rev-vdW-DF2 gives Ir(cyclo[CH₂CHCHCHCHCH])/Ir(211) a shortest bond from adsorbate Ir to surface Ir of 2.55 Å, a shortest bond from adsorbate C to surface Ir of 2.13 Å, a longest Ir-C bond length within the adsorbate of 2.18 Å and a longest C-C bond length within the adsorbate of 1.52 Å.